Computed values

We ran r2SCAN meta-GGA on Co diffusing by the vacancy mechanism in niobium [Im-3m, No. 229] (on the Nb sublattice, in a pair with one Nb vacancy) and found that its net Bader charge of the Co atom in the transition state is -0.58 e, its μ(Co) at the transition state is 1.70 μ_B, its relaxation volume at the saddle point is -12.6 Å³ and its nearest cobalt-niobium distance at the transition state is 2.72 Å.
We ran PBEsol on r²SCAN geometries on interstitial Tl in organosilicate glass (SiCOH) with a CH3/Si ratio of 2/3 (lowest-energy site per supercell, averaged over supercells) (remark: not checked against measurements; the glass is a bond-switching model) and found that its charge-state transition level (+/0) referenced to the VBM is 4.44 eV.
We ran r²SCAN on HSE06 geometries on Ga_As in gallium arsenide (charge +1, spin 3/2, about Td symmetry, nucleus: As with 4 Ga at 2.45 Å, 8.03 Å from the atom with the most spin, mean of 12 alike) (remark: the ground state is unsure) and found that its quadrupole coupling constant e²qQ/h of ⁷⁵As is 4.53 MHz and its ∫(ρ↑ − ρ↓) dV over the atom's Voronoi cell is 0.018 electrons.
When free-standing rs-MgO(100) (bulk space group Fm-3m, thickness of 8 cation layers) (2×2 surface unit cell, area 35 Å², H2O adsorbed on both sides, 5 on each) is calculated with r²SCAN+rVV10 (remark: not checked against measurements; some molecules are loosely bound and turn easily; sensitive to the arrangement of H; the k-mesh can miss a band edge), the electron affinity from the bulk CBM, averaged over both surfaces is -1.17 eV.
We ran DFT-LDA on Ga-doped zinc-blende Al0.75Sc0.25N (25% of cations replaced) (unstressed, disorder represented by a single Al24Sc12Ga12N48 quasirandom cell) (remark: not checked against measurements) and found that its relative energy with respect to the wurtzite phase is 78.8 meV per formula unit.
We ran r2SCAN meta-GGA on an O vacancy holding one H (charge 0; with one electron trapped on metals) in amorphous indium gallium zinc oxide with an atomic ratio of In:Ga:Zn = 5:1:6 (remark: not checked against measurements; a learned potential made the glass; such forms are almost never the stable ones; most sites may ionize in a larger cell; some sites aren't minima in HSE06) and found that its site-averaged root-mean-square width of the overall ESR hyperfine envelope from In, Ga and H nuclei (6 sites) is 228.3 mT, its lowest root-mean-square width of the overall ESR hyperfine envelope from In, Ga and H nuclei among 6 sites is 47.0 mT, its total In, Ga and H hyperfine broadening of the ESR signal (1σ), highest of 6 sites is 478.1 mT and its 1σ spread among 6 sites in the standard deviation of the whole electron spin resonance pattern due to indium, gallium and hydrogen hyperfine splittings is 163.6 mT.
When a hydroxyl's O at interstitial H (charge +1) in amorphous indium gallium zinc oxide with an atomic ratio of In:Ga:Zn = 1:3:6 is calculated with HSE06 ΔSCF on r²SCAN geometries (remark: a learned potential made the glass; without the cell's charged background, about 0.2 eV higher per unit of positive charge; some sites aren't minima in HSE06; some sites include a lasting rearrangement of the glass), the O 1s core-level shift (CLS) averaged over 15 sites and referenced to the mean O binding energy in the defect-free film is 1.38 eV, the shift in O 1s core-electron binding energy (ΔCEBE) from the O average of the film without defects, minimum of 15 sites is 0.47 eV, the E_b(O 1s, highest of 15 sites) − E_b(O 1s, defect-free film mean) is 2.11 eV, the O 1s core-level binding energy shift relative to the O average in the defect-free film, averaged over the 3 sites bonded to 1 Ga and 1 Zn is 1.64 eV, the O 1s core-level binding energy shift relative to the O average in the defect-free film, averaged over the 3 sites bonded to 1 In and 2 Zn is 1.03 eV and the average O 1s chemical shift for oxygen bonded to 3 Zn (3 sites, relative to the mean oxygen binding energy in the defect-free film) is 1.55 eV.
We ran ωB97M-V//r²SCAN+rVV10 on MoO2Cl2 adsorbed on a full inhibitor layer of benzotriazole (bound by benzotriazole + OH* → C6H4N3* + H2O; 3.6 per nm²) on amorphous Al2O3 with 7.2 OH per nm² (1.11 nm² cell) (remark: not checked against measurements; one patch of a glass that a learned potential made; the slab has a lower form) and found that its E_ads of the molecule (negative = bound) is -0.55 eV.
We ran HSE06 hybrid DFT on the V_O-Mg_Hf associate in ferroelectric orthorhombic hafnia (most stable configuration of each charge state) (remark: not checked against measurements) and found that its formation energy change ΔE_form at the VBM for defect charge -2 and a -1.5% hydrostatic change in cell volume is -18 meV, its formation energy change ΔE_form at the VBM for defect charge -2 and a +1.5% hydrostatic change in cell volume is 15 meV, its formation enthalpy change of the defect in charge state -2 with -2% equibiaxial strain in the (001) plane, Fermi energy at the valence-band edge is -126 meV, its formation enthalpy change of the defect in charge state -2 with +2% equibiaxial strain in the (001) plane, Fermi energy at the valence-band edge is 1 meV, its strain-induced shift in formation energy for charge state q = -2 with E_F at the valence band maximum, uniaxial stress along [100], ε = -1% is -46 meV and its strain-induced shift in formation energy for charge state q = -2 with E_F at the valence band maximum, uniaxial stress along [100], ε = +1% is 38 meV.
We ran r²SCAN+rVV10 on the reaction OH* → O* + H* (ligand's decomposition on a metal; following H2O → OH* + H) on bare Ir(111) surface (periodic surface cell, 1.02 nm²) and found that its TS bond length of the O–H bond that is cleaved is 1.44 Å and its lower bound on the magnitude of the imaginary frequency at the transition state is 1230 cm^-1.
We ran DFT (PBEsol) on N at the Σ11 (332) symmetric tilt grain boundary about [1-10] in bcc Mo (one segregated atom for every 0.93 nm² of boundary) (remark: only its sign in r2SCAN was checked against measurements) and found that its Rice-Wang ΔW_sep per solute, no solute migration to a better surface site after cleavage (< 0 embrittling) is 0.25 eV.
We ran r²SCAN+rVV10 on charge-compensated Sr-doped tetragonal HfO2 (P42/nmc) with Sr on 6.25% of cation sites and vacancies on 3.12% of O sites (unstressed, disorder represented by a single Hf30Sr2O62 quasirandom cell) (remark: the tetragonal cell is distorted, and is tetragonal only on average) and found that its Q_Bader(Sr), mean is 1.60 e, its Q_Bader(Hf), mean is 2.73 e and its Q_Bader(O), mean is -1.37 e.